Computed values

## Ge3P4 (P-43m)
harmonic phonons in HSE06 (as a correction to r2SCAN's) results
root-mean-square displacement of Ge along one axis at 298 K by HSE06: 0.0842 Å
mean frequency of Ge's vibrations by HSE06: 192 cm⁻¹